DFT results

a shorted capacitor of wurtzite Al0.67Sc0.33N (0001) on Pt(111) and under Hf-ended HfN(111) (8 cation planes thick, ordered alloy with zigzag chains of the rarer cation, fcc Pt and rock-salt HfN strained to fit the film, abrupt single-domain model, polarized away from the top interface, at the interface that the polarization points toward) was studied in r²SCAN+rVV10 (remark: not checked against measurements), where its areal density of Al(film)–Pt(electrode) contacts equals 7.2 per nm², its minimum d(Al–Pt) across the interface (film Al, electrode Pt) equals 2.51 Å, its average length of interfacial contacts between Al atoms of the film and Pt atoms of the electrode equals 2.53 Å, its areal density of Sc(film)–Pt(electrode) contacts equals 14.5 per nm², its minimum d(Sc–Pt) across the interface (film Sc, electrode Pt) equals 2.70 Å and its average length of interfacial contacts between Sc atoms of the film and Pt atoms of the electrode equals 3.11 Å.
Within LAK on r²SCAN geometries, an In atom (bonded to 5 O and 1 H; to 5 O without the defect; 2.33 Å from the defect) at interstitial H (charge -1; as H on metal; nearest metals In at 1.9 Å, In at 1.9 Å, In at 2.3 Å, In at 3.0 Å and Zn at 3.6 Å) in amorphous In-Zn mixed oxide with a molar In-to-Zn ratio of 5:1 (remark: such values missed their lab check, which had only other elements; a learned potential made the glass; usually not the lowest form at this charge) is found to have a ¹¹⁵In C_Q of -313 MHz.
The reaction Al(CH3)3(g) + H* → Al(CH3)2* + CH4(g) (exchange with a surface group; the two bonds swap partners) at a surface Si atom on H-saturated 3C-SiC(001) (2×1) surface (1.52 nm² simulation cell) was studied in transition-state theory on ωB97M-V//r²SCAN+rVV10 (remark: not checked against measurements), where its log10 of the surface reaction rate constant in s⁻¹, starting from the adsorbed state, at 1100 °C equals 6.9, its log10 of the surface reaction rate constant in s⁻¹, starting from the adsorbed state, at 1350 °C equals 7.8 and its log10 of the surface reaction rate constant in s⁻¹, starting from the adsorbed state, at 1600 °C equals 8.5.
Te substituting for Cu at the Σ9 (221)[1-10] symmetric tilt grain boundary in fcc Cu (one Te atom per 0.39 nm² of boundary, pulled along its normal at 0 K with the lateral lattice held, 80-site bicrystal 5.1 Å across at its narrowest with boundaries 12 Å apart, strain counted from the clean bicrystal's length) was studied in DFT (r2SCAN) (remark: less sure, as a step didn't converge; a rearranged structure's, as it gave way in part first, so it may depend much on the loading steps), where its most-elongated Cu-Cu bond distance at the stress peak equals 4.37 Å, its maximum cavity radius at peak stress, measured to the closest nucleus equals 2.6 Å and its maximum interatomic lateral slip at the point of maximum stress equals 1.6 Å.
Y/H co-substituted tetragonal HfO2 of space group P42/nmc, with Y on 6.25% of cation sites and H on 3.12% of anion sites (unstressed, disorder represented by a single Hf30Y2O62H2 quasirandom cell) was studied in DFT (LDA) (remark: the same calculation in r2SCAN+rVV10 missed its lab check), where its relative energy with respect to the ferroelectric Pca2_1 phase equals 49.9 meV per formula unit.
Within r²SCAN+rVV10//rev-vdW-DF2, Ir(100): cyclo[CCH2CH2CHCHCHCH2CH]* → cyclo[CCH2CH2CCHCH2CHCH]* + H* (remark: the same calculation in rev-vdW-DF2 missed its lab check) is found to have an activation energy from the adsorbed reactant of 0.36 eV.
Within TASK on r²SCAN geometries, InP (F-43m) with Sb on 1.56% of the P sites (3.1×10²⁰ cm⁻³) (periodic array of neutral dopants, at the undoped r2SCAN+rVV10 lattice, no spin-orbit coupling) (remark: not checked against measurements) is found to have a cell volume times rms matrix element of the dopant potential between conduction states separated by 0.93 Å⁻¹ and lying 0.88 eV from the band edge of 52 eV Å³.
Within r²SCAN on HSE06 geometries, a silver substitutional on titanium in tetragonal SrTiO3 (charge -1, spin 1, about C1 symmetry, nucleus: Ti with 6 O at 1.84 to 2.06 Å, 3.9 Å from the atom with the most spin, mean of 3 alike) (remark: some of the distortion may be the host's own) is found to have a spin-up minus spin-down electron count in the atom's Voronoi cell of 0.022 electrons.
A fluorine–oxygen defect pair (F_i–O_i) in diamond-cubic Ge (at the measured lattice, charge +1, Cs symmetry, local vibrational mode: the 4th highest of 4) was studied in DFT (r2SCAN), where its kinetic energy distribution (KED) fraction for the F atom in the defect equals 0.40, its kinetic energy fraction of the mode localized on a Ge neighbor at 1.99 Å from the defect F equals 0.25, its fraction of the mode's kinetic energy on a nearby Ge atom equals 0.12, its kinetic energy fraction of the mode localized on a Ge neighbor at 1.76 Å from the defect O equals 0.05 and its angle between ⟨100⟩ and the displacement of the defect F atom equals 9 degrees.
the reaction cyclo[C(C(CH)(CH3))CHCHC(CH3)(O)CHCH]* → cyclo[C(C(CH)(CH3))CCHC(CH3)(O)CHCH]* + H* on Ru(10-11) was studied in r²SCAN+rVV10//rev-vdW-DF2 (remark: not checked against measurements), where its reaction energy at infinite separation of the adsorbed species equals -0.42 eV.
An aluminum substitutional on tin in rutile SnO2 (μ_tot(q = 0) = 1 μB, μ_tot(q = -1) = 0 μB) was studied in DD-r²SCAN + one-dimensional multiphonon theory with HSE06 coupling (remark: the carrier changes its orbital on the way; from an extrapolated curve; near or past the s-wave limit, so it only shows fast capture; such values missed their lab check badly, and real capture can be far faster), where its direct MPE hole capture cross section at 300 K (initial charge -1) equals 2.7e-12 cm².
A surface Ti atom (bonded to H and 8 Si, and to C and Al of the adsorbate; level with the adsorbate-free surface's top heavy atom) beside reacted AlHMe2 (split into C2H6Al (on Si and Ti) and H (on Si and Ti)) on bare C54-TiSi2(001) (coverage 0.64 per nm²) was studied in r²SCAN+rVV10 (remark: the thin slab distorts; the surface is metastable, as it has a lower form; other products may be lower), where its bond distance R(Ti–H) equals 2.19 Å, its d_min(Ti–Si) equals 2.53 Å, its maximum Ti–Si bond length equals 2.96 Å, its distance from surface Ti to the bonded C atom of the adsorbate equals 2.72 Å and its distance from surface Ti to the bonded Al atom of the adsorbate equals 2.97 Å.